DFT results

Within r2SCAN and r2SCAN+rVV10, Ga3AlSb4 [P-43m] (remark: signs depend on the cell's orientation) is found to have a Pockels coefficient (r41) of -4.02 pm/V.

Within r2SCAN+U, La4MnSi3O13 [P63] is found to have a rms displacement along one axis at 0 K (La) of 0.033 Å, a rms displacement along one axis at 0 K (Mn) of 0.046 Å, a rms displacement along one axis at 0 K (Si) of 0.041 Å and a rms displacement along one axis at 0 K (O) of 0.059 Å.